First-principles data

Calculations on 4H-silicon carbide (started as P63mc) with MEAM (force field) yield an energy relative to the P3m1 structure of 1.46 meV/atom.